Sr<sub>2</sub>MgIn<sub>2</sub>(100) surface (P4/mbm, No. 127), 15.8-Å-thick slab by r2SCAN meta-GGA => vacuum work function 2.6 eV
BaSrPdAl(11-20) surface (R3m, No. 160), 6.6-Å-thick slab by v2-sregTM => vacuum work function 2.7 eV
MgZrSb, thin (001)-oriented layer, approximately 7 Å thick, indexed in the ordered unit cell, with Y on the outermost Mg sites by r2SCAN meta-GGA => vacuum work function 2.5 eV
Y<sub>3</sub>AgZn<sub>2</sub>(101) surface (P4/mmm, No. 123), 10.1-Å-thick slab by vdW-DF2 => vacuum work function 3.7 eV